First-principles data

Al replacing Si at the (114)[1$\bar{1}$0] STGB in C11b MoSi$_2$, solute on the Si site 2.6 Å away from the interface plane, boundary area of 0.81 nm² per solute atom; r²SCAN (remark: not checked against measurements); impurity segregation energy with respect to a substitutional lattice site in bulk MoSi$_2$ (negative if bound) -0.01 eV